* CaWO4 (Cmcm): r2SCAN0 energy of formation -2.73 eV per atom [expt.: CaWO4 (I41/a): formation enthalpy = -2.837 eV/atom (298 K)]
* HfO2 (hafnium dioxide) (Pbca), (211)-oriented surface: r2SCAN surface energy 1.32 J/m²